[r²SCAN] Ag₄PdLiPt₁₀ (Cmmm, orthorhombic): mean interatomic distance between lithium and its 12 nearest neighbouring atoms = 2.739 Å
[r²SCAN] LuLi5 (C2/m): mean interatomic distance between lithium and its 12 nearest neighbouring atoms = 3.158 Å
[r²SCAN] ZnLi₃Ir₂Mg₂ (C222, orthorhombic): mean interatomic distance between lithium and its 12 nearest neighbouring atoms = 2.722 Å